First-principles data

LDA run on C3H6Se [#14] (remark: doubtful: it includes the strain energy of another functional's geometry) finished: formation energy from the elements = -0.11 eV atom⁻¹
HSE06 run on Ga2AlZn3Hf [#15] (remark: doubtful: it includes the strain energy of another functional's geometry) finished: formation energy from the elements = -0.20 eV atom⁻¹
N12 run on Ti5Ge3C [#193] finished: formation energy from the elements = -0.91 eV atom⁻¹
rSCAN run on Ca3SeTe2 [#164] (remark: doubtful: it includes the strain energy of another functional's geometry) finished: formation energy from the elements = -2.01 eV atom⁻¹
LDA run on CaSbAsO6 [#162] (remark: doubtful: it includes the strain energy of another functional's geometry) finished: formation energy from the elements = -1.99 eV atom⁻¹
PET-OMat-S (machine-learned potential) run on Ir5CoSi3 [#119] finished: formation energy from the elements = -0.42 eV atom⁻¹
RPA@r²SCAN run on Al7Ag [#225] finished: formation energy from the elements = 0.02 eV atom⁻¹
GAM run on ordered Ga0.5In0.5P0.625As0.375 [#25] finished: formation energy from the elements = -0.18 eV atom⁻¹
HSE06 run on Hg3Cd3SSe5 [#8] finished: formation energy from the elements = -0.52 eV atom⁻¹
r²SCAN+SOC run on CsSiN [#129] finished: formation energy from the elements = 0.02 eV atom⁻¹
PET-OMat-S (machine-learned potential) run on ordered VReS1.5Te2.5 [#156] (remark: doubtful: it includes the strain energy of another functional's geometry) finished: formation energy from the elements = -0.21 eV atom⁻¹
SCAN run on Ba4C2N4Br2ICl [P1] (remark: doubtful: it includes the strain energy of another functional's geometry) finished: formation energy from the elements = -1.71 eV atom⁻¹
rSCAN run on ordered Cs0.5K2.5P [#156] (remark: doubtful: it includes the strain energy of another functional's geometry) finished: formation energy from the elements = -0.30 eV atom⁻¹
GAM run on Sc4TeSe5 [C2] finished: formation energy from the elements = -1.10 eV atom⁻¹
MACE-MPA-0 (machine-learned potential) run on V5Ti [#65] finished: formation energy from the elements = 0.04 eV atom⁻¹
r2SCAN run on ordered MoSe1.5Te0.5 [#2], P-1-ordered, unlike-pair fraction 46% (remark: doubtful: it includes the strain energy of another functional's geometry) finished: formation energy from the elements = -0.52 eV atom⁻¹
LDA run on C7H5N3O6 [#2] (remark: doubtful: it includes the strain energy of another functional's geometry) finished: formation energy from the elements = -0.27 eV atom⁻¹
SevenNet-l3i5 (machine-learned potential) run on V2TaC2 [#36] finished: formation energy from the elements = -0.49 eV atom⁻¹
r²SCAN-L run on Zn2SnSeS2 [#12] (remark: doubtful: it includes the strain energy of another functional's geometry) finished: formation energy from the elements = -0.46 eV atom⁻¹
optB88-vdW run on GaCdPTe [#160] finished: formation energy from the elements = -0.24 eV atom⁻¹
PBEsol run on PbSn3Pd2Ca2 [#8] finished: formation energy from the elements = -0.67 eV atom⁻¹
PBEsol run on Al7NiPt2Ru4 [#12] finished: formation energy from the elements = -0.83 eV atom⁻¹
SevenNet-0 (machine-learned potential) run on ordered Li0.5Na0.5BiTi2O6 [#38] finished: formation energy from the elements = -2.48 eV atom⁻¹
PBEsol run on Mg4La3Sr [#141] finished: formation energy from the elements = -0.06 eV atom⁻¹
LDA run on FeMn5 [#38] (remark: doubtful: it includes the strain energy of another functional's geometry) finished: formation energy from the elements = -0.07 eV atom⁻¹
r2SCAN run on Sc2Ti2ReAl3 [I-4m2] finished: formation energy from the elements = -0.43 eV atom⁻¹
PET-MAD-S 1.6 (machine-learned potential) run on Al3B2As4Sb [#8] finished: formation energy from the elements = -0.20 eV atom⁻¹
PBEsol run on In3Ag8 [#12] finished: formation energy from the elements = -0.06 eV atom⁻¹
HSE06 run on Ag5Zn4Al [P4/mmm] (remark: doubtful: it includes the strain energy of another functional's geometry) finished: formation energy from the elements = -0.05 eV atom⁻¹
WC run on PbGeS2O8 [#166] (remark: doubtful: it includes the strain energy of another functional's geometry) finished: formation energy from the elements = -1.32 eV atom⁻¹
rSCAN run on Ru3PdCo4 [#187] (remark: not the ground state; doubtful: it includes the strain energy of another functional's geometry) finished: formation energy from the elements = 0.21 eV atom⁻¹
r²SCAN-L run on YLu3O6 [#148] (remark: doubtful: it includes the strain energy of another functional's geometry) finished: formation energy from the elements = -3.72 eV atom⁻¹